- rhombohedral Ba2LaTaO6 (space group #148): DFT (PBEsol) atomic volume 16 Å3/atom